DFT results

crystal	symmetry	case	theory	remark	formation enthalpy [eV]
In3Al3P5Sb	Cm	neutral Al vacancy (next to 3 P and 1 Sb), 36-atom cell, from the pure elements	LDA	doubtful: it includes the strain energy of another functional's geometry	3.20
Ba<sub>2</sub>Au<sub>3</sub>Sn<sub>4</sub>Bi	P-4m2	neutral vacant Ba site, 30-atom supercell, elemental reference states	HSE06	doubtful: it includes the strain energy of another functional's geometry	2.42
TaTi<sub>4</sub>C<sub>5</sub>	I4/m	neutral vacant Ti site, 30-atom supercell, elemental reference states	PBEsol	-	8.32
ordered CoGa<sub>0.25</sub>Al<sub>0.75</sub>	Pmmm	neutral vacant Al site (site 1 of 2), 32-atom supercell, elemental reference states	r2SCAN	-	3.37
TiFeNiAl	F-43m	neutral vacant Al site, 32-atom supercell, elemental reference states	PET-OMat-S (machine-learned potential)	-	3.20
Y<sub>2</sub>Pt<sub>3</sub>AgGe<sub>4</sub>	P-4m2	neutral Pt antisite on the Y site, 30-atom supercell, elemental reference states	PBEsol	-	3.98
NbPt<sub>7</sub>	C2/m	neutral Nb antisite on the Pt site (next to 12 Pt), Pt-rich limit, 32-atom supercell	OFR2	doubtful: it includes the strain energy of another functional's geometry	0.74
MgZn6Se7	R3m	neutral Se vacancy (site 6 of 7), 42-atom cell, from the pure elements	r2SCAN	-	3.86
Mg<sub>3</sub>Cd<sub>3</sub>S<sub>5</sub>Te	Cm	neutral Mg antisite on the Cd site (site 3 of 3), 36-atom supercell, elemental reference states	r2SCAN	-	-1.62
Ta5TiC5Si	Cm	neutral H interstitial, 36-atom cell, from the pure elements	PET-MAD-S 1.6 (machine-learned potential)	-	0.39
Lu<sub>5</sub>Rh<sub>3</sub>	P6<sub>3</sub>/mcm	neutral vacant Lu site (3-fold site), Rh-rich limit, 32-atom supercell	MACE-MPA-0 (machine-learned potential)	-	1.19
Sr<sub>8</sub>PtBi<sub>5</sub>	I-4	neutral interstitial Sr, 28-atom supercell, elemental reference states	PBEsol	-	-0.08
U<sub>2</sub>Ir<sub>2</sub>Sn	P4/mbm	neutral vacant Sn site, 30-atom supercell, elemental reference states	r2SCAN	doubtful	2.40
ordered HfS<sub>0.5</sub>Se<sub>1.25</sub>Te<sub>0.25</sub>	Pm	neutral vacant Se site (site 2 of 5), 48-atom supercell, elemental reference states	r2SCAN+D3(BJ)-ATM	doubtful: it includes the strain energy of another functional's geometry	3.86
Sc<sub>5</sub>AlN<sub>6</sub>	Pmmm	neutral vacant Sc site (site 3 of 3), 48-atom supercell, elemental reference states	PBEsol	-	9.54
LiVO<sub>2</sub>	I4<sub>1</sub>/amd	neutral vacant O site, 32-atom supercell, elemental reference states	PBEsol	doubtful	5.37
Ca<sub>2</sub>CdSbBi	Cmc2<sub>1</sub>	neutral vacant Cd site, 30-atom supercell, elemental reference states	PBEsol	-	1.28
Sn<sub>2</sub>Si<sub>6</sub>C<sub>7</sub>Ge	Cm	neutral vacant C site (site 4 of 7), 32-atom supercell, elemental reference states	PET-OMAD-S (machine-learned potential)	-	1.52
La<sub>2</sub>ScZrAs<sub>4</sub>	P2/m	neutral vacant Zr site, 32-atom supercell, elemental reference states	r2SCAN+SOC	doubtful: it includes the strain energy of another functional's geometry	4.78
In<sub>6</sub>GaAs<sub>6</sub>Sb	P1	neutral interstitial As, 28-atom supercell, elemental reference states	LDA	doubtful: it includes the strain energy of another functional's geometry	2.13
Au<sub>2</sub>Ag<sub>7</sub>InSn<sub>2</sub>	P3m1	neutral vacant Au site (next to 6 Ag and 6 Au), 48-atom supercell, elemental reference states	r2SCAN+SOC	doubtful: it includes the strain energy of another functional's geometry	0.72
Sr<sub>3</sub>In<sub>7</sub>Ga<sub>4</sub>	P-1	neutral vacant In site (4-fold site), 28-atom supercell, elemental reference states	optB88-vdW	doubtful: it includes the strain energy of another functional's geometry	0.36
Cd6Zn2SSe7	P3m1	neutral Zn-on-Cd antisite (site 3 of 6), 48-atom cell, from the pure elements	r2SCAN	-	-0.18
NbV<sub>2</sub>Mo	P4/mmm	neutral Nb antisite on the Mo site, 32-atom supercell, elemental reference states	GAM	doubtful: it includes the strain energy of another functional's geometry	0.42
TiTaO4	P21/c	neutral Ti vacancy, 36-atom cell, from the pure elements	PBEsol	-	2.79
MgPdGa	I4mm	neutral vacant Mg site, 27-atom supercell, elemental reference states	PET-MAD-S 1.6 (machine-learned potential)	-	0.97
KBrF<sub>4</sub>	I4/mcm	neutral vacant K site, 24-atom supercell, elemental reference states	PBEsol	-	5.84
PtCu<sub>3</sub>Al	R3m	neutral vacant Pt site, 35-atom supercell, elemental reference states	PBEsol	-	1.77
SnHfNb<sub>2</sub>S<sub>8</sub>	P2/m	neutral Sn antisite on the Nb site (site 1 of 2), 24-atom supercell, elemental reference states	HSE06+D3(BJ)	doubtful: it includes the strain energy of another functional's geometry	1.62
Sr<sub>2</sub>Zn<sub>3</sub>Ga<sub>5</sub>	P-4m2	neutral vacant Sr site, 30-atom supercell, elemental reference states	r2SCAN+D3(BJ)-ATM	-	3.51
Ag<sub>6</sub>InSb	Pmm2	neutral vacant Ag site (site 2 of 4), 32-atom supercell, elemental reference states	PET-MAD-S 1.6 (machine-learned potential)	-	0.38
MgIrZn	C2/m	neutral Mg-on-Zn antisite, 36-atom cell, from the pure elements	LDA	doubtful: it includes the strain energy of another functional's geometry	0.32